Calculated properties

| compound | space group | case | method | remark | result |
|---|---|---|---|---|---|
| monoclinic HfSn2S4Se2 | Cm | +2.4% biaxial strain parallel to (001) | r²SCAN+D3(BJ) | - | longest S bond length in the first coordination shell 2.726 Å; perpendicular strain ε_⊥ along the (001) normal -1.744 % |
| CuGa2AsS2 | I-4m2 | +2% uniaxial strain along [100], other dimensions held | HSE06 hybrid DFT | doubtful: two programs disagree under PBEsol | longest S bond length in the first coordination shell 2.364 Å |
| orthorhombic SiSSe | Ima2 | P = 4 GPa | HSE06+D3 | - | longest S bond length in the first coordination shell 2.119 Å; volume change -20.73 % |
| triclinic ZnGa2STe2Se | P1 | -1.6% biaxial strain parallel to (100) | r2SCAN meta-GGA | - | longest S bond length in the first coordination shell 2.374 Å; perpendicular strain ε_⊥ along the (100) normal 1.252 % |
| orthorhombic BaMg2SeS2 | Immm | under uniaxial strain of -1.5% in the [001] direction | r2SCAN meta-GGA | - | longest S bond length in the first coordination shell 2.649 Å; ⟨ε_⊥⟩ 0.389 % |
| orthorhombic InSbS3 | Cmc21 | under uniaxial strain of -2.4% in the [010] direction | r²SCAN+D3(BJ) | - | longest S bond length in the first coordination shell 2.967 Å; ⟨ε_⊥⟩ 0.257 % |
| Hg4Se3S | Amm2 | at 2 GPa | r2SCAN meta-GGA | - | longest S bond length in the first coordination shell 2.613 Å; volume change -3.970 % |
| S | C2221 | -1.5% biaxial strain in the (001) plane | HSE06+D3 | - | longest S bond length in the first coordination shell 2.003 Å; perpendicular strain ε_⊥ along the (001) normal 0.476 % |
| monoclinic Cs2SrMg2S4 | C2/m | +0.8% biaxial strain parallel to (001) | HSE06 hybrid DFT | - | longest S bond length in the first coordination shell 2.517 Å; perpendicular strain ε_⊥ along the (001) normal -0.425 % |
| orthorhombic Tl2Au2Se3S | Amm2 | - | r2SCAN meta-GGA | - | longest S bond length in the first coordination shell 2.394 Å |
| triclinic Cd2Zn4SeS5 | P1 | under uniaxial strain of +1% in the [001] direction | r2SCAN meta-GGA | - | longest S bond length in the first coordination shell 2.550 Å; ⟨ε_⊥⟩ -0.321 % |
| orthorhombic ordered PtSe0.5S0.5 | Fmmm | - | HSE06 hybrid DFT | - | longest S bond length in the first coordination shell 2.358 Å |
| alpha-CdSO4 | Pmn21 | - | r2SCAN meta-GGA | - | longest S bond length in the first coordination shell 1.484 Å |
| orthorhombic CsCuS | Cmcm | - | r2SCAN meta-GGA | - | longest S bond length in the first coordination shell 2.145 Å |
| orthorhombic InS | Pnnm | -0.5% biaxial strain parallel to (100) | r2SCAN meta-GGA | - | longest S bond length in the first coordination shell 2.554 Å; perpendicular strain ε_⊥ along the (100) normal 1.039 % |
| triclinic BeCu2SnSeS3 | P1 | P = 20 GPa | HSE06 hybrid DFT | - | longest S bond length in the first coordination shell 2.335 Å; volume change -16.50 % |
| triclinic WSCl4 | P-1 | P = 1.5 GPa | r²SCAN+D3(BJ) | - | longest S bond length in the first coordination shell 2.080 Å; volume change -9.067 % |
| monoclinic Hg2Zn2STe3 | Pm | P = 2 GPa | r2SCAN meta-GGA | - | longest S bond length in the first coordination shell 2.559 Å; volume change -3.880 % |
| orthorhombic MgZn2S2Te | Imm2 | - | r2SCAN meta-GGA | - | longest S bond length in the first coordination shell 2.454 Å |
| orthorhombic Cd3Hg2S4Te | Imm2 | - | r2SCAN meta-GGA | - | longest S bond length in the first coordination shell 2.593 Å |
| orthorhombic NbAsS | Immm | - | DFT (PBEsol) | - | longest S bond length in the first coordination shell 2.640 Å |
| La3AuS6 | P-1 | -2.4% biaxial strain in the (001) plane | HSE06 hybrid DFT | - | longest S bond length in the first coordination shell 2.903 Å; perpendicular strain ε_⊥ along the (001) normal 3.095 % |
| orthorhombic SnS | Pnma | under uniaxial strain of +2.4% in the [001] direction | DFT (PBEsol) | - | longest S bond length in the first coordination shell 2.659 Å; ⟨ε_⊥⟩ -0.706 % |
| orthorhombic Cs3TaS2Se2 | Fmm2 | +1% biaxial strain parallel to (001) | HSE06 hybrid DFT | - | longest S bond length in the first coordination shell 2.253 Å; perpendicular strain ε_⊥ along the (001) normal -0.482 % |